Simulation summary

Formula, Symmetry, Theory, Lowest zone-center optical phonon frequency (negative if imaginary) [1/cm]
orthorhombic BaYAlO4, "Imma, no. 74", SevenNet-0 (machine-learned potential), 58.48